{"formula": "θ-Al₂Cu", "case": "Na substitutional on Al, 25% Na", "xc": "DFT (LDA)", "near-Fermi-level density of states (DOS, window half-width ≈ 0.4 eV) [states/eV per atom]": 0.334}
{"formula": "Y₃CBi", "sg": "No. 194", "case": "(101̄0) face, 11.7 Å film", "xc": "DFT-PBEsol", "near-Fermi-level density of states (DOS, window half-width ≈ 0.2 eV) [states/eV per atom]": 0.973}
{"formula": "CsBaIrH6", "sg": "F-43m", "xc": "vdW-DF3-opt1", "electron band mass [m_0]": 1.16}
{"formula": "Au-In-Bi compound Au₃InBi₂", "sg": "No. 63", "xc": "optB88-vdW", "remark": "doubtful: it includes the strain energy of another functional's geometry", "enthalpy of formation [eV atom⁻¹]": -0.01}
{"formula": "chalcopyrite ZnSiSb₂", "case": "(110) face, 6.4 Å film", "xc": "r2SCAN+D4", "surface energy σ [J/m²]": 0.72}
{"formula": "scandium sulfide ScS₃", "sg": "No. 11", "xc": "r2SCAN+rVV10", "remark": "doubtful", "near-Fermi-level density of states (DOS, window half-width ≈ 0.4 eV) [states/eV per atom]": 0.164}
{"formula": "Cd3Hg3S4Se2", "sg": "P3m1", "case": "neutral S vacancy (site 1 of 4), 36-atom cell, from the pure elements", "xc": "PET-OMat-S (machine-learned potential)", "defect formation enthalpy ΔHf [eV]": 1.23}
{"formula": "Cu-Ag-Au-Al compound Cu₃Ag₄AuAl", "sg": "No. 8", "xc": "DFT (LDA)", "remark": "doubtful: it includes the strain energy of another functional's geometry", "enthalpy of formation [eV atom⁻¹]": 0.00}
{"formula": "potassium cadmium bismuth chloride KCdBiCl₆", "sg": "No. 149", "xc": "DFT-HSE06", "unit-cell parameter a [angstrom]": 6.990, "lattice constant c [angstrom]": 6.900}
{"formula": "cerium ruthenium germanide CeRu₂Ge₂", "sg": "No. 139", "case": "neutral Ce vacancy, 25-atom cell, from the pure elements", "xc": "DFT-PBEsol", "defect formation enthalpy ΔHf [eV]": 4.67}
{"formula": "SrPtGe", "sg": "P213", "case": "(001) surface, 6.6 Å film", "xc": "r2SCAN+D3(BJ)+SOC", "near-Fermi-level density of states (DOS, window half-width ≈ 0.2 eV) [states/eV per atom]": 0.456}
{"formula": "Mg-Ir-Zn-Ga compound MgIr₄Zn₂Ga", "sg": "No. 123", "case": "Pb substitutional on Ga, 1 in 4", "xc": "DFT-HSE06", "remark": "doubtful: it includes the strain energy of another functional's geometry", "substitutional energy [eV]": 2.16}
{"formula": "Ti-Pd-Co-Cu compound Ti₈Pd₂CoCu", "sg": "No. 12", "xc": "DFT-r2SCAN", "calculated density [g/cm^3]": 6.462, "average nearest-neighbor distance [angstrom]": 2.665, "unit-cell parameter a [angstrom]": 8.645, "b lattice parameter [angstrom]": 8.641, "lattice constant c [angstrom]": 5.394, "β angle of the conventional unit cell [°]": 113.6}
{"formula": "W-Mo-Co compound WMo₂Co₂", "sg": "No. 107", "case": "(110) face, 8.8 Å film", "xc": "mBEEF", "total magnetic moment per atom [Bohr magnetons per atom]": 0.36}
{"formula": "Hf₄SbAsP₂", "sg": "No. 187", "xc": "PET-OMAD-S (machine-learned potential)", "lowest ω_opt(Γ) (< 0 if imaginary) [cm^-1]": 76.26}
{"formula": "PdNi₃GeSi₃", "sg": "No. 146", "case": "Pt substitutional on Pd, 1 in 4", "xc": "DFT-r2SCAN", "near-Fermi-level density of states (DOS, window half-width ≈ 0.4 eV) [states/eV per atom]": 0.370}
{"formula": "TiNb", "sg": "I4/mmm", "case": "neutral Nb vacancy (site 2 of 2), 32-atom cell, Ti-rich", "xc": "r2SCAN+D3(BJ)", "defect formation enthalpy ΔHf [eV]": 2.43}
{"formula": "Mg3Y3Pt2Al", "sg": "P31m", "case": "neutral Pt vacancy, 54-atom cell, from the pure elements", "xc": "rev-vdW-DF2", "remark": "doubtful: it includes the strain energy of another functional's geometry", "defect formation enthalpy ΔHf [eV]": 3.09}
{"formula": "Y-Sc-Ag compound Y₃ScAg₂", "sg": "No. 123", "case": "(101) face, 13.6 Å film", "xc": "r2SCAN+SOC", "near-Fermi-level density of states (DOS, window half-width ≈ 0.2 eV) [states/eV per atom]": 1.074}
{"formula": "YCu2Zn", "sg": "Pnma", "case": "(100) surface, 10.2 Å film", "xc": "r2SCAN+SOC", "surface energy σ [J/m²]": 1.47}
{"formula": "La-Ga compound La₉Ga₄", "sg": "No. 87", "case": "(001) face, 7.6 Å film", "xc": "DFT-PBEsol", "vacuum work function [eV]": 3.01}
{"formula": "HfPt3Pd4", "sg": "Immm", "case": "(010) surface, 4.0 Å film", "xc": "rev-vdW-DF2", "remark": "doubtful", "near-Fermi-level density of states (DOS, window half-width ≈ 0.2 eV) [states/eV per atom]": 1.058}
{"formula": "HfTi2Fe3Ir3Ga3", "sg": "Imm2", "xc": "DFT-PBEsol", "V/N [Å3/atom]": 13.5}
{"formula": "Nb-Ru-Al compound NbRu₃Al₂", "sg": "No. 123", "xc": "DFT-r2SCAN", "unit-cell parameter a [angstrom]": 3.072, "lattice constant c [angstrom]": 9.023}
{"formula": "SmOF", "sg": "No. 62", "case": "(010) face, 7.4 Å film", "xc": "DFT-PBEsol", "surface energy σ [J/m²]": 0.89}
{"formula": "Ta-W compound TaW₃", "sg": "No. 123", "case": "Mo substitutional on W (next to 8 W), 1 in 24", "xc": "DFT-HSE06", "remark": "doubtful: it includes the strain energy of another functional's geometry", "substitutional energy [eV]": 0.04}
{"formula": "Ti-Nb compound TiNb₂", "sg": "No. 139", "case": "(001) face, 9.6 Å film", "xc": "r2SCAN+SOC", "vacuum work function [eV]": 3.70}
{"formula": "calcium platinum phosphide CaPtP", "sg": "No. 187", "xc": "DFT-PBEsol", "near-Fermi-level density of states (DOS, window half-width ≈ 0.4 eV) [states/eV per atom]": 0.411}
{"formula": "Ba2MgUO6", "sg": "Fm-3m", "case": "K substituting for Ba, 1 in 8", "xc": "LDA+SOC", "calculated widest DOS gap near the Fermi level EF [eV]": 1.775, "calculated energy separation between the highest filled and lowest empty states [eV]": 0.000}
{"formula": "Ca-Ir-Rh-Al compound CaIr₂RhAl₄", "sg": "No. 166", "case": "(101̄0) face, 4.9 Å film", "xc": "DFT-HSE06", "remark": "doubtful: it includes the strain energy of another functional's geometry", "surface energy σ [J/m²]": 1.73}
{"formula": "β-cristobalite-type GeO2", "sg": "I-42d", "xc": "mBJ", "median optical transition energy [eV]": 13.78}
{"formula": "Fe₅B₂Si", "sg": "No. 69", "case": "Pd substitutional on Fe (4-fold site), 1 in 20", "xc": "DFT-PBEsol", "substitutional energy [eV]": 1.40}